Simulation summary

Crystal & Symmetry & System & Theory & Result \\
\hline
TbNi4Si & Cmmm & - & DFT (PBE) & net spin moment 1.02 Bohr magnetons per atom \\
GeSiO4 & Cmmm & +3% biaxial strain in the (001) plane & rigid-ion Morse (force field) & energy difference ΔE with respect to the unstrained lattice 20.43 meV per atom; ⟨σ∥⟩ (tension positive) 11.33 GPa \\